At the the study of doping limits (r²SCAN, against HSE06's band edges) level, YCsS2 (R-3m) shows a p-type pinning level E_pin − E_VBM of -0.07 eV and a CBM energy minus n-type Fermi-level pinning energy of -0.67 eV.

At the the study of doping limits (r²SCAN, against HSE06's band edges) level, La2BaSe4 (I-42d) shows a p-type pinning level E_pin − E_VBM of 1.21 eV, a CBM energy minus n-type Fermi-level pinning energy of 0.11 eV and a larger of the n-type and p-type doping limits of 1.21 eV.

According to the study of doping limits (r²SCAN+rVV10, against HSE06's band edges), ordered BaTe0.5Se0.5 (R-3m) has a p-type pinning level E_pin − E_VBM of -0.44 eV, a CBM energy minus n-type Fermi-level pinning energy of -1.65 eV and a larger of the n-type and p-type doping limits of -0.44 eV.

According to the study of doping limits (r²SCAN+rVV10, against HSE06's band edges), GaZn2Se3Br (Pm) has a p-type pinning level E_pin − E_VBM of 0.78 eV, a CBM energy minus n-type Fermi-level pinning energy of 0.44 eV and a minimum of the electron and hole doping limits of 0.44 eV.

According to the study of doping limits (r²SCAN, against HSE06's band edges), ZnK4P2 (R-3m) has a p-type pinning level E_pin − E_VBM of 0.71 eV and a CBM energy minus n-type Fermi-level pinning energy of -0.83 eV.

According to the study of doping limits (r²SCAN, against HSE06's band edges), InZnF3 (Pm-3m) has a p-type pinning level E_pin − E_VBM of 1.63 eV and a CBM energy minus n-type Fermi-level pinning energy of 1.80 eV.

According to the study of doping limits (r²SCAN, against HSE06's band edges), LaKSe2 (R-3m) has a p-type pinning level E_pin − E_VBM of 0.54 eV, a CBM energy minus n-type Fermi-level pinning energy of -0.28 eV and a larger of the n-type and p-type doping limits of 0.54 eV.

At the the study of doping limits (r²SCAN+rVV10, against HSE06's band edges) level, ThNF (R-3m) shows a p-type pinning level E_pin − E_VBM of 0.73 eV and a CBM energy minus n-type Fermi-level pinning energy of 0.19 eV.

At the the study of doping limits (r²SCAN+rVV10, against HSE06's band edges) level, LuRbSe2 (R-3m) shows a p-type pinning level E_pin − E_VBM of -0.67 eV and a CBM energy minus n-type Fermi-level pinning energy of -0.77 eV.

According to the study of doping limits (r²SCAN, against HSE06's band edges), Ruddlesden-Popper strontium orthotitanate has a p-type pinning level E_pin − E_VBM of 0.91 eV and a CBM energy minus n-type Fermi-level pinning energy of -1.47 eV.

At the the study of doping limits (r²SCAN+rVV10, against HSE06's band edges) level, ordered MgSe0.5S0.5 (P4/mmm) shows a p-type pinning level E_pin − E_VBM of 0.28 eV and a CBM energy minus n-type Fermi-level pinning energy of -0.11 eV.

At the the study of doping limits (r²SCAN, against HSE06's band edges) level, indium(I) iodide (InI) (Fm-3m) shows a p-type pinning level E_pin − E_VBM of 0.19 eV.